First-principles data

Compound & Method & Remark & ΔE$_{ads}$ at the bottom of the step, from the free atom (negative for exothermic adsorption) [eV] \\
\hline
isolated Cu adatom at an Ta-alloyed B-type step edge on Cu(111) (Ta in alternate edge sites) & RPBE & the same calculation in r2SCAN+rVV10 missed its lab check on metal adatoms; the adatom is metastable, as it's lower once it enters or rearranges the surface; the added element's arrangement is assumed & -3.056 \\